Calculated properties

Zr2Sn2S7Se in P3m1
functional: rVV10
volume: 24 Å³ per atom

S7Sn4Te in P3m1, No. 156, -1.5% (0001) biaxial strain
functional: HISS
calculated smallest direct gap: 1.673 eV
hole mass (harmonic mean over directions): 0.484 m_e

Ga4AlP2As3 in Imm2
functional: PET-MAD-S 1.6 (machine-learned potential)
shear modulus (Hill average): 43.48 GPa
Young's modulus (Hill average): 107.9 GPa
Poisson's ratio (Hill average): 0.240
Vickers hardness (empirical estimate): 6.566 GPa
longitudinal speed of sound in a polycrystal: 5.309 km/s
transverse speed of sound in a polycrystal: 3.103 km/s

Co2Ga2Sn in P-3m1, No. 164
functional: LDA
density of states within about 0.2 eV of the Fermi level: 0.678 states/eV per atom

Ni2CuIn in Fm-3m
functional: PBEsol
remark: doubtful: the cell is unstable against strain in DFT
elastic constant C11: 149.3 GPa
elastic constant C12: 172.4 GPa
elastic constant C44: 97.20 GPa

SrNiO3 in P63mc, -0.75% biaxial strain in the (11-20) plane
functional: PBEsol
energy relative to the unstrained cell: 0.995 meV/atom
mean in-plane stress, positive in tension: -1.501 GPa

HfMoS2Te2 in P3m1, No. 156
functional: HSE06+D3(BJ)
remark: doubtful: it includes the strain energy of another functional's geometry
formation energy: -0.8 eV per atom

W6CoPtNi4 in Amm2, -4.5% biaxial strain in the (100) plane, other dimensions held
functional: vdW-DF-cx
density of states within about 0.4 eV of the Fermi level: 0.744 states/eV per atom